Simulation summary

In-Ga-Zn oxide (amorphous, 1:2:1 metal atomic ratio), In atom (bonded to 6 O at 2.05 to 2.38 Å), pristine structure from quench run 8
functional: HSE06 on r²SCAN geometries
remark: such values missed their lab check, which had only other elements; a learned potential made the glass; the sign means little, as η is near 1
¹¹⁵In nuclear quadrupole coupling constant (C_Q): 203 MHz

single WSe2 sheet, recoil ejection of Se from the surface, PKA: outermost Se, 3 Se-W bonds to the surface, polar angle 50° from the outward normal, random unblocked azimuth, 1.51 nm² cell, 0 K
functional: r²SCAN molecular dynamics
remark: not checked against measurements
estimated residual outward kinetic energy of Se after escape, for a recoil energy of 7.022 eV: 0.25 eV
estimated residual outward kinetic energy of Se after escape, for a recoil energy of 7.884 eV: 1.09 eV
estimated residual outward kinetic energy of Se after escape, for a recoil energy of 13.14 eV: 4.30 eV

(110) CuCl, reaction Cu* + NMe3(g) → Cu(NMe3)* at a top Cu atom (originally bonded to 3 Cl), 1.60 nm² supercell
functional: r²SCAN+rVV10
remark: not checked against measurements; the whole slab distorted, so it may not be the real surface
ΔE_rxn for the ligand-uptake step: -1.04 eV

HF2⁻-mediated Zr–O bond cleavage in the ZrF3-OSi(OH)3 cluster model of zirconium silicate in aqueous solution, 3 additional explicit H₂O, etchant at 1 mol L⁻¹, path starting with binding of the new group at the metal center
functional: r²SCAN-D4/SMD//B3LYP-D4
remark: this method missed its lab check; includes the metal's uptake of water; the metal may hold too few waters; forms with a further bridge, which can be much lower, were left out
G_rel of the 4th TS (Zr–O bond-breaking step, 25 °C, separated reactants as reference): -97.8 kJ/mol
Gibbs free energy of the product complex relative to the separated reactants at 25 °C: -131.3 kJ/mol

SiCl4* → SiCl3* + Cl* on Si-terminated IrSi(011) (b < a < c) with 10.2 P nm⁻² preadsorbed, supercell area of 1.57 nm²
functional: rev-vdW-DF2
remark: this method missed its lab check on clean surfaces' barriers; the surface itself rearranges; the layer rearranges into a higher form than its reference, and a lower one may exist; an adsorbed state may be short-lived; DFT didn't follow the whole path
reverse reaction barrier with respect to separately adsorbed products: 0.51 eV

amorphous In-Zn-O with In:Zn = 2:1, O atom (of a hydroxyl; neighbours Zn at 1.99 Å (which has 4 O), In at 2.15 Å (5 O), Zn at 2.32 Å (5 O); H at 0.987 Å; 0.99 Å from the defect) at interstitial H (charge +1; as a hydroxyl; nearest metals Zn at 2.3 Å, Zn at 2.4 Å, In at 2.7 Å, Zn at 2.9 Å and In at 2.9 Å), 1 eV line broadening, absolute energy scale set by the measured peak of ZnO
functional: r²SCAN with a full core hole
remark: such values missed their lab check; a learned potential made the glass
O K-edge absorption threshold (taken at a cross-section of 0.25 Mb): 533.39 eV
O K-edge XAS centroid (528–548 eV): 539.38 eV
energy position of peak 1 of 2 in the O K-edge X-ray absorption near-edge structure: 535.7 eV
energy of the 2nd of 2 maxima in the oxygen K-edge X-ray absorption spectrum: 539.4 eV

low-cristobalite SiO2 (101) facet terminated by single silanols at 4.9/nm², C atom (in C5H5O3Ru; bonded to H, 2 C and Ru; one of 3 alike) of the adsorbed product of the step O-Ru(C5H5)* + O3 → O-Ru(C5H5O3)* (earlier: RuCp2 binds at O-H and loses Cp as CpH), adsorption density 0.61 nm⁻²
functional: r²SCAN ΔSCF on r²SCAN+rVV10 geometries
remark: its lab check passed, but had no case like this; the product may have lower forms
C 1s core-level binding energy (CLBE, from the surface's pre-adsorption vacuum level, aligned to one measured peak): 290.27 eV

In-Ga-Zn oxide (amorphous, 10:1:1 metal atomic ratio), In atom (bonded to 5 O at 2.10 to 2.29 Å), pristine structure from quench run 7
functional: DFT-r2SCAN
remark: such values missed their lab check, which had only other elements; a learned potential made the glass
¹¹⁵In nuclear quadrupole coupling constant (C_Q): 168 MHz
EFG tensor asymmetry: 0.31

clean amorphous Al2O3 surface, etch step Cl2(g) → Cl (on 1 Al) + Cl (on 1 O), with the surface's Al-O formed (Cl2 breaking its Cl-Cl bond), cell area 1.11 nm²
functional: transition-state theory on HSE06-D3(BJ)//r²SCAN+rVV10
remark: not checked against measurements; one patch of a glass that a learned potential made
decadic logarithm of the barrier-crossing frequency per vacant site in s⁻¹ from the gas at 1 Torr and 25 °C: -0.1
decadic logarithm of the barrier-crossing frequency per vacant site in s⁻¹ from the gas at 1 Torr and 250 °C: 0.8
decadic logarithm of the barrier-crossing frequency per vacant site in s⁻¹ from the gas at 1 Torr and 600 °C: 1.4
decadic logarithm of the barrier-crossing rate constant in s⁻¹ from the adsorbed state at 25 °C: 1.9
decadic logarithm of the barrier-crossing rate constant in s⁻¹ from the adsorbed state at 250 °C: 6.4
decadic logarithm of the barrier-crossing rate constant in s⁻¹ from the adsorbed state at 600 °C: 8.7

GaSb (F-43m), O_Sb at the Ga core of the 30° Shockley partial dislocation, Burgers vector 1/6⟨112⟩, line along ⟨110⟩, glide plane (111), core structure: glide set, with its core atoms paired along the line, one defect per 17.3 Å of line
functional: DFT-r2SCAN
remark: this method missed its lab check in Si; includes the potential of a charged line, which depends on the cell
binding energy to the dislocation (positive = attractive) at a Fermi level 0.09 eV above the VBM: 1.03 eV
binding energy to the dislocation (positive = attractive) at a Fermi level 0.36 eV above the VBM: 0.65 eV

surface reaction MoCl4* + SiCl3* ⟶ MoCl3* + SiCl4* on the Si-terminated Mo5Si3(110) slab
functional: harmonic transition-state theory on optB88-vdW//rev-vdW-DF2
remark: the same calculation in rev-vdW-DF2 missed its lab check on barriers; a bond is so stretched that an adsorbate may be little more than its pieces; close to its periodic image, so may depend on the cell's size; the barrier may be far too high, as the path may not begin at the reactant's lowest pose; the path's real top is probably higher; only an estimate, as no saddle converged
log10 of the forward reaction rate per site in s⁻¹ at unit coverages and 200 °C: -7.4
log10 of the forward reaction rate per site in s⁻¹ at unit coverages and 300 °C: -3.8
log10 of the forward reaction rate per site in s⁻¹ at unit coverages and 400 °C: -1.3

aqueous Cd(OH)(H2O)2-TeH + HBr reaction (Cd–Te cleavage, CdTe cluster model), route starting with metal binding of the new group, in 1 M pre-associated etchant with 3 extra explicit solvent waters
functional: ωB97M-V/C-PCM//B3LYP-D4
remark: this method missed its lab check; a structure keeps a stray imaginary mode; includes the metal's uptake of water; the metal may hold too few waters
free energy of the pre-reaction complex with respect to the isolated reactants at 25 °C: -91.6 kJ/mol
first transition-state free energy referenced to the reactants at infinite separation (cadmium–bromine bond formation, 25 °C): -78.1 kJ/mol
relative Gibbs energy ΔG of the intermediate (bond uncleaved, incoming non-water group bound to the metal, 25 °C, separated reactants as zero): -102.5 kJ/mol
ΔG(TS2) relative to separated reactants at 25 °C, Cd–O forms and Cd–Te breaks: -52.1 kJ/mol
Gibbs free energy of the product complex relative to the separated reactants at 25 °C: -61.4 kJ/mol

silyl-transfer reaction IrCl3 + SiH2Cl2 → Ir(SiHCl2)Cl2 + HCl in the gas phase
functional: PW6B95-D3(BJ)//ωB97X-D3(BJ)
remark: not checked against measurements; strong spin-orbit coupling is left out
ΔH_rxn at 298 K: -91.9 kJ/mol

N diffusion along the coincidence interface of Cu(111) with N-terminated WC-type TaN(0001), near-coincidence 4:3 cell, rotated through 30°, TaN layer under -0.6% and -0.6% in-plane strain
functional: RPBE
remark: the same calculation in r2SCAN missed its lab check; an idealized interface
Q = E_f + E_m along [-101] (E_f = 0 if no defect must form): 0.91 eV
Q = E_f + E_m along [1-21] (E_f = 0 if no defect must form): 0.91 eV
minimum activation energy over directions, referenced to bulk diffusion: 0.05 eV
minimum Q_gb plus segregation energy, relative to lattice diffusion: -0.05 eV

In-Ga-Zn oxide (amorphous, 1:4:1 metal atomic ratio), O atom (neighbours Ga at 1.81 Å (which has 4 O), Ga at 1.92 Å (5 O), In at 2.15 Å (6 O)), defect-free, melt-quenched sample 6, broadened by 1 eV, energy scale aligned to the experimental peak of ZnO
functional: LAK with a full core hole on r²SCAN geometries
remark: not checked against measurements; a learned potential made the glass
O K-edge XANES peak height (absolute cross section, peak 1 of 3): 1.21 Mb
O K-edge XANES peak height (absolute cross section, 2nd of 3 peaks): 0.59 Mb
photoabsorption cross-section σ at the 3rd of 3 O K-edge peaks: 0.53 Mb

WC (P-6m2), randomly placed Ta atoms on W sites, 2.9 per 100 lattice sites, or 6% of the W sites
functional: LDA on PBEsol geometries
density of states at the Fermi level: 0.20 states/(eV atom)